Calculated properties

cubic BaGe₂Se₅ (Fd3̄m, #227) by r2SCAN+rVV10 → theoretical band gap 1.8 eV
AlGeTe3 (R-3), start: r²SCAN by G₀W₀@r2SCAN → minimum direct band gap E_g (G0W0 on r2SCAN) 2.03 eV, r2SCAN-based G0W0 direct–fundamental gap difference 0.11 eV
trigonal Y₂CuGa₃ (P3m1, #156) by DFT (r2SCAN) → theoretical band gap 0.0 eV
trigonal Y₃ScS₂Cl₄ (P3m1, #156) by r2SCAN+rVV10, from the optical spectrum → ħω_p (Drude) 3.12 eV
K2AgAuI4 (Fmm2) by r2SCAN+rVV10 → net spin moment 0.0 μB/atom
cubic KNaSiF₆ (potassium sodium hexafluorosilicate) (F4̄3m, #216) by DFT (r2SCAN) → static relative permittivity 4
tetragonal Ta₂NbPd₂ (I4/mmm, #139) by r2SCAN, from the Fermi surface → ⟨ω_p⟩ 5.06 eV
orthorhombic Ac₂O₂Te (Amm2, #38) by r2SCAN+rVV10 → D_calc 7.79 g/cc, E_compound − E_competing phases 73 meV atom⁻¹, cohesive energy of the solid 6.43 eV/atom
orthorhombic Sm₄O₄S₃ (Amm2, #38) by DFT (r2SCAN) (remark: without LO-TO splitting) → highest phonon wavenumber at q = 0 (without LO–TO splitting) 546 1/cm
rhombohedral Li₇F (R3̄m, #166) by r2SCAN+rVV10 → formation energy from the elements -0.8 eV/atom
hexagonal ordered Rb₀.₅Na₀.₅Se (P6₃/mmc, #194) by r2SCAN+rVV10 → theoretical band gap 0.8 eV
tetragonal RbNa₂CuO₂ (I4/mmm, #139) by r2SCAN+rVV10 → formation energy from the elements -1.2 eV/atom
monoclinic Mg₂CoMo₂O₅ (C2/m, #12) by r2SCAN+U → formation energy from the elements -1.8 eV/atom
orthorhombic AlSeBr (Pmn2₁, #31) by r2SCAN+D4 → cell volume per atom 28 Å³ per atom
hexagonal AcNi₄Ge (P6̄m2, #187) by DFT (r2SCAN) → cell volume per atom 15 Å³ per atom
monoclinic FeNiSb₄ (P2/m, #10) by DFT (r2SCAN) → cell volume per atom 21 Å³ per atom
Sr2GaNbO6 (C2/m) by r2SCAN+rVV10 → net spin moment 0.0 μB/atom
tetragonal Li₃CuCl₄ (I4/mmm, #139) by r2SCAN+rVV10 → m*_DOS,e 0.58 m_0, lightest principal electron mass 0.43 m_0, electron effective mass in the heaviest direction 1.18 m_0, splitting between the lowest and next conduction bands at the conduction band minimum 2.48 eV, m*_DOS,h 3.04 m_0, smallest principal effective mass of holes 0.65 m_0
Lu7Y2Pd6Cu (P4/mmm) by DFT (r2SCAN) → formation energy from the elements -0.7 eV/atom
alpha-zinc silicate by r2SCAN+rVV10 → static relative permittivity 7; vs experimental value: static permittivity 6.6 (willemite, ceramic, microwave frequency)
tetragonal ordered Hg₀.₅Cd₀.₅ (P4/mmm, #123) by r2SCAN+rVV10 → net spin moment 0.0 μB/atom
Be7P2Se4 (P63/mmc) by an independent-particle absorption spectrum (r2SCAN+rVV10, shifted to HSE06's gap) → IPA optical dielectric constant 6.51, zero-frequency birefringence at the independent-particle level 0.010, static refractive index in the independent-particle approximation 2.55, difference in optical absorption threshold between polarizations 0.12 eV, theoretical optical absorption edge minus bandgap 1.50 eV
orthorhombic TiWB₂ (Pmma, #51) by DFT (r2SCAN) → formation energy from the elements -0.8 eV/atom
pre-perovskite PbTiO3 (I4/m), temperature: 300, bands: hse06, carriers: holes, doping: 19 by derived from HSE06 and from r2SCAN's bands fitted to HSE06's (with spin-orbit coupling) → theoretical SOC-corrected band gap 3.55 eV